Computed values

[HSE06 at r2SCAN's lattice] wurtzite ZnO (P63mc), N on O's site next to a vacancy of O, charge +2, Cs symmetry: ⟨d(N–Zn)⟩ over 2 Zn neighbors of the defect N = 1.911 Å